a free-standing (001) film of 5 cation layers cut from rutile (P42/mnm) SnO2, bare by r2SCAN+rVV10 (remark: not checked against measurements) => σ_surf along the 4.75 Å cell vector (tension-positive convention) 2.75 N/m, surface stress τ transverse to the 4.75 Å unit-cell edge (τ > 0 tensile) 2.74 N/m, absolute off-diagonal component of the surface stress tensor, with one axis along the 4.75 Å cell edge 3.89 N/m
free-standing α-Al2O3(0001) thin film (corundum, R-3c, 4 cation layers), indexed on a 4.8 × 4.8 × 13.0 Å cell, bare by r2SCAN+rVV10 (remark: not checked against measurements) => σ_surf along the 4.75 Å cell vector (tension-positive convention) -4.47 N/m, surface stress τ transverse to the 4.75 Å unit-cell edge (τ > 0 tensile) -4.47 N/m, absolute off-diagonal component of the surface stress tensor, with one axis along the 4.75 Å cell edge 0.00 N/m